DFT results

Compound; Space group; Case; Functional; Valence band maximum below the vacuum level [eV]
SrSc2Se4; Pnma, #62; (101) surface plane, terminated by Se over ScSe, Se and Se, from the bulk band edges; HSE; 6.31
LaBiAl2O6; Imm2; (110) surface, ending in Bi0.5O1.5 (out of BiO2) over Al, from the bulk band edges; HSE; 7.36